Simulation summary

HSEsol predicts that trigonal Be1 Ca7 Sb16 Zn16 (space group P3m1, no. 156) has a mass density of 5.49 g/cc and a formation energy with respect to competing phases of 44 meV per atom.